DFT results

[SevenNet-l3i5 (machine-learned potential)] Ti₆CN₅ in P2/m: bulk modulus = 285 GPa
[HSE06@PBE] Mg₃Se₂S in Cmc2₁, (010) surface, 10.8 Å film: electron affinity = 3.16 eV
[HSE06+D3(BJ)] CdZn₂In₂O₆ (cadmium zinc indium oxide) in R3m, neutral zinc antisite on the indium site (5-fold site), 44-atom cell: calculated gap between filled and empty levels = 1.324 eV, net spin moment of the cell = 1 μB, largest spin moment on one atom = 0.747 μB
[MACE-MPA-0 (machine-learned potential)] SnSiO₄ in P4̄2₁m, niobium dopant on a tin site, 1 in 4: substitution energy = -2.19 eV
[DFT-PBE] Zr₂W₃Ti₃Si₈ (zirconium tungsten titanium silicide) in Pmm2: density of states within about 0.4 eV of the Fermi level = 0.564 states/eV per atom
[DFT-r2SCAN] sulvanite Cu₃NbSe₄ in P4̄3m, rhenium dopant on a niobium site, 1 in 4: net spin moment of the cell = 1.999 μB, largest spin moment on one atom = 1.250 μB
[DFT (LDA)] intermetallic TiAl₄ in Immm, (001) surface, 7.0 Å film: density of states within about 0.2 eV of the Fermi level = 1.049 states/eV per atom
[DFT-PBEsol] TaW₂C₃ (tantalum tungsten carbide) in P6̄m2: lowest optical phonon at the zone centre (negative if imaginary) = 127.6 cm⁻¹
[MACE-MPA-0 (machine-learned potential)] B1 YbTe, (001) surface, 6.2 Å film: surface energy = 0.39 J/m²
[DFT-r2SCAN] TiNiSi₄ (titanium nickel silicide) in R3̄m: density of states within about 0.2 eV of the Fermi level = 0.317 states/eV per atom
[LDA+U] Mg2Cd2ZnHgTe6 in C2 (remark: doubtful: it includes the strain energy of another functional's geometry): energy of mixing from MgCdHgTe3 and MgCdZnTe3 in the Imm2 structure = -2.492 meV/atom
[HSE06@PBE] thortveitite-type In2Ge2O7 in C2/m, (110) surface, 15.7 Å film: ionization potential = 8.79 eV
[DFT-PBEsol] TiSe in P63/mmc, (10-10) surface, 11.6 Å film: mean distance to the nearest neighbour = 2.511 Å, distance between the film's outermost nuclei = 10.83 Å, shortest distance between two atoms = 2.429 Å
[RPBE] Zn₅S₃Se₂ in R3m, (112̄0) surface, 5.9 Å film: ionization potential = 6.01 eV
[RPBE] intermetallic NbMn, (010) thin film, about 11 Å thick ({110} on the underlying cubic axes) (remark: doubtful): net moment = 0.42 μB per atom
[DFT-PBEsol] B-Ta2O5 in C2/c, (001) surface, 10.7 Å film: ionization potential = 8.41 eV
[DFT-PBE] Zr3TiN2 in Amm2, neutral N vacancy (next to 2 Ti and 4 Zr), 24-atom cell, from the pure elements: defect formation energy = 3.98 eV
[rev-vdW-DF2] NbMoS₂Se₂ in P6̄m2, neutral molybdenum-site vacancy, 24-atom cell: density of states within about 0.4 eV of the Fermi level = 0.712 states/eV per atom
[DFT-PBE] intermetallic AuPdSn₂ in P3̄m1, (112̄0) surface, 6.3 Å film: work function = 4.15 eV
[HSE06@PBE] A-type Y2O3 in P-3m1: calculated band gap = 5.91 eV [measured: Y2O3 (Ia-3): band gap = 5.6 eV (approximate value)]
[DFT-PBEsol] Ti₂V₂SiGe₃ in Fmm2: density of states within about 0.4 eV of the Fermi level = 0.691 states/eV per atom, energy of mixing from TiVGe2 and TiVSi2 in the Pmm2 structure = 6.470 meV/atom
[PBE+D3(BJ)] GeSiO₄ in P2₁, (100) surface, 13.2 Å film (remark: doubtful: it includes the strain energy of another functional's geometry): surface energy = 1.39 J/m²
[r2SCAN+rVV10] intermetallic Cu₅NiSn₂ in Pmm2, neutral copper-site vacancy (site 2 of 3), 32-atom cell, from the pure elements (remark: doubtful: it includes the strain energy of another functional's geometry): defect formation energy = 0.70 eV
[DFT (LDA)] β-NaS, (112̄0) surface, 4.5 Å film (remark: doubtful: it includes the strain energy of another functional's geometry): surface energy = 0.45 J/m²
[DFT-PBE] LiScTaS₄ (lithium scandium tantalum sulfide) in P2/m, chlorine dopant on a sulfur site (5-fold site), 12.5% Cl: density of states within about 0.4 eV of the Fermi level = 0.251 states/eV per atom
[r2SCAN+rVV10] intermetallic Nb₂WMo₂ in R3̄m, (101̄1) surface, 11.3 Å film: calculated band gap = 0.00 eV
[DFT-PBEsol] Zr3Cu3AuPb2 in P-62m: energy of formation = -0.20 eV per atom
[SevenNet-l3i5 (machine-learned potential)] intermetallic RuCuAl₂ in P4/mmm: energy of formation = -0.52 eV per atom
[DFT-PBEsol] AlScGaN₃ (aluminum scandium gallium nitride) in I4mm, (110) surface, 4.3 Å film: mean distance to the nearest neighbour = 2.031 Å, distance between the film's outermost nuclei = 2.261 Å, shortest distance between two atoms = 1.986 Å
[DFT-PBE] Co₃NiSi₈ (cobalt nickel silicide) in Cmmm, neutral silicon-site vacancy (next to 3 Co and 1 Ni), 24-atom cell: density of states within about 0.4 eV of the Fermi level = 0.369 states/eV per atom
[DFT-r2SCAN] Cu in Fm-3m, (111) surface, 16.8 Å film (remark: doubtful: it includes the strain energy of another functional's geometry): surface energy = 1.49 J/m² [measured: Cu (Fm-3m): mean surface energy = 1.725 J/m² (crystal-vapour)]
[DFT-r2SCAN] YBa2Cu3O7 in Pmmm, Cl substituting for O (site 3 of 4), 7.14% Cl (remark: doubtful): density of states within about 0.4 eV of the Fermi level = 0.229 states/eV per atom